| Formula | System | Functional | Remark | Electronic complexation energy (reactant complex minus separated reactants) [kJ mol⁻¹] | Electronic energy of the transition state relative to the separated reactants (Si-O forms and Si-N breaks) [kJ/mol] | Electronic energy of the post-reaction complex with respect to the separated reactants [kJ mol⁻¹] |
|---|---|---|---|---|---|---|
| the aqueous cleavage of the Si-N bond of Si(OH)3-NHSiH3 (a cluster model of silicon nitride) by water | no further explicit waters, etchant at 1 mol/L, direct path with no adduct | ωB97M-V/SMD//B3LYP-D4 | this method missed its lab check | -18.5 | 89.8 | -49.7 |